DFT results

formula  space group  system  method  result
SbBN$_{2}$  R3m  under biaxial strain of -2.4% in the (0001) plane  PBEsol  cell parameter a 2.816 Å; lattice constant c 17.59 Å; density 6.623 g/cm^3; mean nearest-neighbour (NN) spacing 1.716 Å; minimum first-shell distance around B 1.540 Å; d$_{max}$ from B to its first coordination shell 1.672 Å
Ni$_{2}$Cu$_{3}$Al$_{5}$  P4/mmm  -  PBE  cell parameter a 2.942 Å; lattice constant c 14.84 Å; density 5.727 g/cm^3; mean nearest-neighbour (NN) spacing 2.536 Å; minimum first-shell distance around Al 2.500 Å; d$_{max}$ from Al to its first coordination shell 3.077 Å